Calculated properties

cubic Ag (silver) [Fm-3m], Al diffusion by exchange with a vacancy, occupying the Ag lattice site, associated with a missing Ag atom by r2SCAN -> QTAIM charge of Al in the ground-state configuration 1.00 e, m_Al, lowest-energy state 0 Bohr magnetons, ground-state relaxation volume -8.2 Å^3, minimum Al-Ag distance in the ground state 2.85 Å
bare Pd(111), Al atom (in C2H5Al; bonded to C, and to 3 Pd of the surface) of reacted AlEt3 (split into C2H5Al (on Pd) and 2 × C2H5 (on Pd)), coverage 0.95 per nm² by r²SCAN on r²SCAN+rVV10 geometries (remark: other products may be lower) -> Bader charge on Al in the ground state 2.00 e, atoms-in-molecules (AIM) charge on Al with the core vacancy present and its charge counted 1.31 e, number of electrons gained by the adsorbate on core-hole formation from Bader analysis, which overestimates the charge transfer 1.54